Computed values

Within r2SCAN, YZnON [P3m1] (temperature: 300) is found to have a max. principal κ_L (300 K, BTE, r2SCAN) of 8.83 W/m·K, an isotropic average of the lattice thermal conductivity tensor at 300 K without isotopic disorder (phonon Boltzmann equation, r2SCAN meta-GGA) of 8.80 W/m·K, a relative weight of four-phonon processes in the scattering of heat-conducting phonons at 300 K (r2SCAN Boltzmann transport) of 10 % and a phonon MFP at 50% of cumulative κ_L at 300 K from the Boltzmann transport equation with r2SCAN of 25.4 nm.
Within r2SCAN, zinc-blende ZnS [F-43m] (temperature: 300) is found to have a max. principal κ_L (300 K, BTE, r2SCAN) of 35.90 W/m·K, an isotropic average of the lattice thermal conductivity tensor at 300 K without isotopic disorder (phonon Boltzmann equation, r2SCAN meta-GGA) of 40.34 W/m·K, a relative weight of four-phonon processes in the scattering of heat-conducting phonons at 300 K (r2SCAN Boltzmann transport) of 19 % and a phonon MFP at 50% of cumulative κ_L at 300 K from the Boltzmann transport equation with r2SCAN of 288.9 nm.